Simulation summary

YNiAl3 in Pnma, #62, after r2SCAN structural relaxation, unit cell with b < a < c
functional: PBEsol + Boltzmann transport with a constant mean free path
remark: the same calculation in r2SCAN missed its lab check; so anisotropic that a polycrystal's value can lie far from the mean
apparent carrier density from the size of the mean Hall coefficient at 295 K: 2.42 ×10²² cm⁻³
Hall mobility at 295 K per nm of mean free path: 1.37 cm²/(V s)

La7Rh3 in P63mc, #186, geometry optimized at the r²SCAN level
functional: PBEsol + Boltzmann transport with a constant mean free path
remark: the same calculation in r2SCAN missed its lab check
apparent carrier density from the size of the mean Hall coefficient at 295 K: 1.40 ×10²² cm⁻³
Hall mobility at 295 K per nm of mean free path: 1.55 cm²/(V s)